Calculations on Ra2PaTiO6 (Fm-3m) with r2SCAN meta-GGA yield a computed smallest direct gap of 0.58 eV.
Calculations on Rb2Ni(PO4)(OH) (Cc) with r2SCAN meta-GGA yield a computed smallest direct gap of 2.60 eV.
With HSE06 hybrid DFT, we obtain for Ba4S3Cl2 (Cmcm) a computed smallest direct gap of 3.25 eV.
Calculations on Na3Ni11Co3O28 (P1) with r2SCAN+rVV10 yield a computed smallest direct gap of 0.98 eV.
With HSE06 hybrid DFT, we obtain for GeSi2O6 (P3_2) a computed smallest direct gap of 6.51 eV.
Calculations on RbCaSb (P4/nmm) with HSE06 hybrid DFT yield a computed smallest direct gap of 2.39 eV.
With HSE06 hybrid DFT, we obtain for LuMoO4(IO3) (P3) a computed smallest direct gap of 5.79 eV.
With HSE06 hybrid DFT, we obtain for SrNiO3 (strontium nickelate) (Pnma) a computed smallest direct gap of 3.34 eV.
With DFT (PBE), we obtain for CaHgO2 (R-3m) a computed smallest direct gap of 2.97 eV.
With r2SCAN+rVV10, we obtain for Fe2OI4 (C2/m) a computed smallest direct gap of 1.15 eV.
Calculations on LaAsS (Pnma) with HSE06 hybrid DFT yield a computed smallest direct gap of 0.59 eV and a D_calc of 5.68 g/cm^3.
Calculations on K2AgCuF6 (R3) with HSE06 hybrid DFT yield a computed smallest direct gap of 2.39 eV.
Calculations on RbK4NaO3 (P4/nmm) with HSE06 hybrid DFT yield a computed smallest direct gap of 3.16 eV.
Calculations on NaTiO(AsO4) (Cmme) with HSE06 hybrid DFT yield a computed smallest direct gap of 5.87 eV.
Calculations on Tl2CdCl4 (P4/mmm) with HSE06 hybrid DFT yield a computed smallest direct gap of 3.40 eV.
With r2SCAN meta-GGA, we obtain for NaNbN2 (R-3m) a computed smallest direct gap of 1.59 eV.
With r2SCAN+U, we obtain for GaMoF6 (R-3) a computed smallest direct gap of 4.40 eV.
Calculations on BaBe2N2 (Pmc2_1) with HSE06 hybrid DFT yield a computed smallest direct gap of 1.50 eV.
With HSE06 hybrid DFT, we obtain for ZrGeO4 (I41/a) a computed smallest direct gap of 5.96 eV.
With HSE06 hybrid DFT, we obtain for tetragonal lanthanum oxide fluoride a computed smallest direct gap of 6.39 eV.
Calculations on NaCuFe2O4 (P21) with r2SCAN meta-GGA yield a computed smallest direct gap of 1.70 eV.
With r2SCAN meta-GGA, we obtain for NaBaP (P-62m) a computed smallest direct gap of 1.25 eV.
With HSE06 hybrid DFT, we obtain for Sr2SnTe3 (P-3m1) a computed smallest direct gap of 1.86 eV.
Calculations on MgNi2Co2O5 (R-3m) with r2SCAN+U yield a computed smallest direct gap of 3.27 eV.